Simulation summary

r2SCAN run on missing O atom with H added, near the boundary of amorphous ZrO2 on amorphous Al2O3, 5.2 Å into the amorphous Al2O3 from interface 1 (remark: one site in one model; binding against interstitial H probably comes from the glass's unlike sites, not an attraction; includes a wider rearrangement of the stack; not checked against measurements) finished: hydrogen binding energy with respect to interstitial H 4.7 Å into amorphous Al2O3 (positive = bound), Fermi level in the middle of the amorphous ZrO2 band gap = 1.54 eV